FrAuBr4 in P2_1/c by r²SCAN+rVV10 → electrons per atom (filled shells, Au 5d) 9.2, band centre from the valence band top (filled shells, Au 5d) -3.70 eV, electrons per atom (filled shells, Br 4p) 5.4, band centre from the valence band top (filled shells, Br 4p) -1.33 eV
La2Ag3 in I4/mmm by r²SCAN → electrons per atom (filled shells, La 5d) 2.3, band centre from the Fermi level (filled shells, La 5d) -1.85 eV, electrons per atom (filled shells, La 4f) 0.1, band centre from the Fermi level (filled shells, La 4f) -1.84 eV, electrons per atom (filled shells, Ag 4d) 9.7, band centre from the Fermi level (filled shells, Ag 4d) -5.04 eV
YIrB4 in I4/mmm by r²SCAN → electrons per atom (filled shells, Y 4d) 1.8, band centre from the Fermi level (filled shells, Y 4d) -3.94 eV, electrons per atom (filled shells, Ir 5d) 7.7, band centre from the Fermi level (filled shells, Ir 5d) -3.58 eV, electrons per atom (filled shells, B 2p) 2.5, band centre from the Fermi level (filled shells, B 2p) -4.84 eV
Sr2Zn4In3Ge in P-4m2 by r²SCAN → electrons per atom (filled shells, Ge 4s) 1.7, band centre from the Fermi level (filled shells, Ge 4s) -8.09 eV, electrons per atom (filled shells, Ge 4p) 3.4, band centre from the Fermi level (filled shells, Ge 4p) -2.76 eV
PdTeSe in P2_1/m by r²SCAN → electrons per atom (filled shells, Pd 4d) 9.0, band centre from the Fermi level (filled shells, Pd 4d) -3.79 eV, electrons per atom (filled shells, Te 5s) 1.9, band centre from the Fermi level (filled shells, Te 5s) -11.77 eV, electrons per atom (filled shells, Te 5p) 4.0, band centre from the Fermi level (filled shells, Te 5p) -3.64 eV
SnCO3 in Pnma by r²SCAN+rVV10 → electrons per atom (filled shells, O 2p) 4.7, band centre from the valence band top (filled shells, O 2p) -4.01 eV
Hf2Co3Zn in R-3m by r²SCAN → electrons per atom (filled shells, Hf 5d) 3.3, band centre from the Fermi level (filled shells, Hf 5d) -2.46 eV, electrons per atom (filled shells, Co 3d) 7.8, band centre from the Fermi level (filled shells, Co 3d) -2.67 eV, electrons per atom (filled shells, Zn 3d) 9.9, band centre from the Fermi level (filled shells, Zn 3d) -7.54 eV
CsZnTiOF5 in Imma by r²SCAN → electrons per atom (filled shells, O 2p) 4.9, band centre from the valence band top (filled shells, O 2p) -0.99 eV, electrons per atom (filled shells, F 2p) 5.7, band centre from the valence band top (filled shells, F 2p) -3.18 eV
C6H16Cl2GeN8 in C2/c by r²SCAN+rVV10 → electrons per atom (filled shells, N 2p) 3.2, band centre from the valence band top (filled shells, N 2p) -4.41 eV, electrons per atom (filled shells, H 1s) 0.7, band centre from the valence band top (filled shells, H 1s) -5.05 eV, electrons per atom (filled shells, Cl 3p) 5.5, band centre from the valence band top (filled shells, Cl 3p) -1.52 eV
LaYRhGa in Amm2 by r²SCAN → electrons per atom (filled shells, Rh 4d) 8.3, band centre from the Fermi level (filled shells, Rh 4d) -2.56 eV, electrons per atom (filled shells, Ga 4s) 1.2, band centre from the Fermi level (filled shells, Ga 4s) -6.43 eV, electrons per atom (filled shells, Ga 4p) 2.4, band centre from the Fermi level (filled shells, Ga 4p) -1.79 eV
CaCo(AsO4)(OH) in P212121 by r²SCAN+U → electrons per atom (filled shells, Co 3d) 7.2, band centre from the valence band top (filled shells, Co 3d) -2.46 eV, electrons per atom (filled shells, H 1s) 0.3, band centre from the valence band top (filled shells, H 1s) -6.98 eV, electrons per atom (filled shells, As 4s) 0.5, band centre from the valence band top (filled shells, As 4s) -9.53 eV
ordered Ta1.5Nb0.5Fe in P4/mmm by r²SCAN → electrons per atom (filled shells, Ta 5d) 4.0, band centre from the Fermi level (filled shells, Ta 5d) -2.44 eV, electrons per atom (filled shells, Nb 4d) 4.4, band centre from the Fermi level (filled shells, Nb 4d) -2.07 eV, electrons per atom (filled shells, Fe 3d) 6.8, band centre from the Fermi level (filled shells, Fe 3d) -2.23 eV
Cu6GeNbS8 in P6_3mc by r²SCAN → electrons per atom (filled shells, Cu 3d) 9.7, band centre from the Fermi level (filled shells, Cu 3d) -2.13 eV, electrons per atom (filled shells, Ge 4s) 1.3, band centre from the Fermi level (filled shells, Ge 4s) -10.34 eV, electrons per atom (filled shells, Ge 4p) 2.1, electrons per atom (filled shells, Nb 4d) 4.2
Nb3Cr2Ru in P4/mmm by r²SCAN → electrons per atom (filled shells, Nb 4d) 4.1, band centre from the Fermi level (filled shells, Nb 4d) -2.53 eV, electrons per atom (filled shells, Cr 3d) 5.2, band centre from the Fermi level (filled shells, Cr 3d) -1.62 eV, electrons per atom (filled shells, Ru 4d) 7.3, band centre from the Fermi level (filled shells, Ru 4d) -3.19 eV
Hf2WPd in P4/mmm by r²SCAN → electrons per atom (filled shells, Hf 5d) 3.0, band centre from the Fermi level (filled shells, Hf 5d) -2.31 eV, electrons per atom (filled shells, W 5d) 5.1, band centre from the Fermi level (filled shells, W 5d) -1.77 eV, electrons per atom (filled shells, Pd 4d) 9.2, band centre from the Fermi level (filled shells, Pd 4d) -3.91 eV
La2ScAlO in P4/mmm by r²SCAN → electrons per atom (filled shells, Al 3p) 2.1, band centre from the Fermi level (filled shells, Al 3p) -1.32 eV, electrons per atom (filled shells, O 2p) 4.8, band centre from the Fermi level (filled shells, O 2p) -5.69 eV